Task: estimate the r2SCAN result for rhombohedral Bi₂RuFeO₆ in R3, rhombohedral (-1% (0001) biaxial strain).
Answer: degree of spin polarisation around EF 3.70 % and largest atomic spin magnetic moment 3.922 μ_B

Q: What does PBEsol give for Fe3C in Pnma?
A: The degree of spin polarisation around EF is -8.81 % and the largest atomic spin magnetic moment is 1.794 μ_B.

Q: What does LDA give for WVS2Se2 in P-6m2?
A: The degree of spin polarisation around EF is -5.35 %.

Q: What does PBE give for Fe3PbSn in R-3m (remark: doubtful)?
A: The degree of spin polarisation around EF is -3.42 %.

Q: What does PBEsol give for cubic MoAg₆ in Fm-3m, cubic?
A: The degree of spin polarisation around EF is -6.63 %.

Task: estimate the PBE result for orthorhombic TiVO₄ in Imm2, orthorhombic (remark: doubtful: differences from other cells or methods may come from unequal k-meshes, smearings or other settings).
Answer: degree of spin polarisation around EF 94.67 %

Task: estimate the LDA result for MoVN2 in P4/mmm (on the lattice of ZrVN2) (remark: doubtful).
Answer: degree of spin polarisation around EF 23.51 % and largest atomic spin magnetic moment 0.825 μ_B

Q: What does rSCAN give for tetragonal CoNiGeSi in P4mm, tetragonal (using the PtNiGeSi cell parameters) (remark: doubtful)?
A: The degree of spin polarisation around EF is -40.47 %.

Task: estimate the PBEsol result for monoclinic Li₂FeO₃ in C2/m, monoclinic (+2% (001) biaxial strain) (remark: doubtful: the average over energy may be far from the value at the Fermi level itself, and can even change the other way).
Answer: degree of spin polarisation around EF -99.33 %

Task: estimate the PBE+rVV10L result for monoclinic Pt₂MgCoO₄ in P2/m, monoclinic.
Answer: degree of spin polarisation around EF -14.07 % and largest atomic spin magnetic moment 0.141 μ_B

Task: estimate the PBE result for tetragonal MnAgAl₄ in I4/mmm, tetragonal (remark: doubtful).
Answer: degree of spin polarisation around EF 48.22 %

Q: What does r2SCAN give for Li8VO6 in R-3 (+2.25% biaxial strain in the (0001) plane) (remark: doubtful)?
A: The degree of spin polarisation around EF is 100 %.

Task: estimate the PBEsol result for tetragonal TaCoAl₂ in P4/mmm, tetragonal (remark: doubtful).
Answer: degree of spin polarisation around EF -14.82 % and largest atomic spin magnetic moment 0.279 μ_B

Task: estimate the PBE result for Heusler TiCo2Sn in Fm-3m (at 3 GPa) (remark: doubtful: the average over energy may be far from the value at the Fermi level itself, and can even change the other way).
Answer: degree of spin polarisation around EF 71.96 %

Task: estimate the PBE result for cubic Rb₂HgCrF₆ in Fm-3m, cubic (remark: doubtful).
Answer: degree of spin polarisation around EF 63.55 %

Task: estimate the WC result for tetragonal Fe₂Pt₃ in I4/mmm, tetragonal (using the Fe₂Ni₃ cell parameters) (remark: doubtful).
Answer: degree of spin polarisation around EF 18.43 %

Task: estimate the PBEsol result for tetragonal La₂ZnVO₆ in P4/mmm, tetragonal.
Answer: degree of spin polarisation around EF 74.29 % and largest atomic spin magnetic moment 0.770 μ_B

Q: What does PBE give for hexagonal ScFe₃Mn₃Sn₆ in P6mm, hexagonal (+1.5% (0001) biaxial strain)?
A: The degree of spin polarisation around EF is -27.72 %, the largest atomic spin magnetic moment is 2.560 μ_B, the strain energy per atom is 4.711 meV/atom and the mean biaxial stress (tension positive) is 3.252 GPa.

Q: What does PBE give for tetragonal Pb₂CeWS₆ in P4/mmm, tetragonal?
A: The degree of spin polarisation around EF is 43.52 %.

Q: What does PW91 give for tetragonal Sr₂RuNbO₆ in P4/mmm, tetragonal (remark: doubtful)?
A: The degree of spin polarisation around EF is -47.61 %.

Q: What does PBE give for rhombohedral Sb₂MnFeO₆ in R3, rhombohedral (remark: not the ground state; doubtful)?
A: The degree of spin polarisation around EF is -48.23 %.

Task: estimate the PBE result for a sheet of VSe2.
Answer: degree of spin polarisation around EF -10.08 % and average in-plane Young's modulus of the sheet 67.20 N/m

Q: What does PBE give for cubic V₄AlSe₈ in F-43m, cubic (using the V₄AlS₈ cell parameters) (remark: doubtful: the average over energy may be far from the value at the Fermi level itself, and can even change the other way)?
A: The degree of spin polarisation around EF is -8.81 %.

Task: estimate the PBEsol result for tetragonal ZrVN₂ in P4/mmm, tetragonal (remark: doubtful).
Answer: degree of spin polarisation around EF 25.58 % and largest atomic spin magnetic moment 0.520 μ_B